Calculated properties

Experiment gives In5 Na1 S8 (phase not stated) a band gap of 2.4 eV. At the HSE06 level, In5 Na1 S8 in F-43m, cubic shows a calculated band gap of 1.4 eV.